- Si3C2Ge in C2221, (110) surface, 4.5 Å film: GGA-PBEsol mean nearest-neighbour (NN) spacing 1.908 Å, distance between the top and bottom atomic planes of the slab 3.630 Å, min. internuclear distance 1.815 Å
- PdPtSTe in #25: GGA-PBEsol bulk modulus B0 98 GPa
- TiO2 in P6222, neutral O vacancy, 27-atom cell, O-rich: r²SCAN (remark: doubtful: it includes the strain energy of another functional's geometry) E_form 6.1 eV
- titanium orthosilicate in #65, (010) facet, 15.9 Å thick layer: HSE ionization potential 8.6 eV
- beta-gold monoselenide, phosphorus incorporated on the selenium sublattice, 1-in-18 replacement: PBE+D3 (remark: doubtful: it includes the strain energy of another functional's geometry) energy of substitution 0.5 eV
- dolomite CaMgC2O6, boron incorporated on the carbon sublattice, 1-in-8 replacement: r²SCAN lattice parameter a 4.821 Å, c 15.97 Å, average distance from the impurity site to the 3 nearest atoms 1.357 Å, change in average atomic volume 0.615 %
- K2CaC2O6 in #12, neutral potassium-site vacancy, vs. pure elements, 33 atoms/cell: MACE-MPA-0+D3(BJ) (machine-learned potential) E_form 3.5 eV
- NiBi2 in C2/m, (001) surface, 10.9 Å film: GGA-PBE surface energy per unit area 0.2 J/m^2
- ScNbP2Br2 in #6, atomically thin sheet, 2 monolayers: DFT-LDA (remark: doubtful) electron affinity χ 5.0 eV
- wurtzite copper(I) chloride: HSE calculated direct gap Eg,dir 2.382 eV [experimental value: CuCl (sphalerite, F-43m): band gap 3.4 eV (4.2 K, direct)]
- C14 HfAl2 in P63/mmc, (10-10) surface, 4.5 Å film: GGA-PBEsol surface energy per unit area 1.8 J/m^2
- In3NPAs in #156, (11-20) facet, 6.1 Å thick layer: GGA-PBE surface energy per unit area 0.4 J/m^2